Simulation summary

Formula, System, Functional, Remark, Result
otherwise clean silicon (001) surface with (2×1) terraces separated by rebonded SB steps, "reaction CH3* + H* → CH4(g) (recombinative desorption) at the two atoms of the upper terrace's last dimer (Ge-CH3 and Ge-H), slab model with a 4.73 nm² lateral cell", r2SCAN+rVV10, "this method missed its lab check on barriers; a higher saddle may lie on the way; other bonds change too; the steps were kept buckled, though a level form with spins is lower in some methods; the surface rearranged as it relaxed", activation energy 2.22 eV
TiO₂ (rutile), "(101) epilayer at 50% of the lattice-matching strain for SnO₂, SG P1", r2SCAN+rVV10, not checked against measurements; its symmetry isn't settled, average length of the bonds to titanium 1.959 Å; smallest nearest-neighbor distance around Ti 1.881 Å; Ti-site ECoN 5.8; max. Ti displacement from ideal site 0.12 Å; max. O displacement from ideal site 0.02 Å
polar orthorhombic (Pca21) HfO₂ with Sc on 3.12% of the cation sites and Ta on 3.12% of the cation sites, "zero stress, single Hf₃₀ScTaO₆₄ SQS, single domain, axis 1 ∥ long axis, axis 3 ∥ P (fluorite reference)", r2SCAN+rVV10, not checked against measurements, "piezo coefficient d33 -2.0 pm/V; piezo coefficient d31 -2.7 pm/V; piezo coefficient d32 -1.8 pm/V; piezo coefficient d15 -2.5 pm/V; piezo coefficient d24 6.5 pm/V; substrate-clamped piezoelectric response d33,f along c -3.41 pm/V"
gas-phase reaction SiH3(NiPr2) → SiH2 + HNiPr2, -, ωB97M-V//PBE0-D3(BJ), not checked against measurements, "heat of reaction at 298 K (ΔH, negative if exothermic) 259.4 kJ mol⁻¹; ΔG (298 K, 1 bar) 211 kJ mol⁻¹; ΔG (500 K, 1 bar) 178 kJ mol⁻¹; ΔG (700 K, 1 bar) 145 kJ mol⁻¹"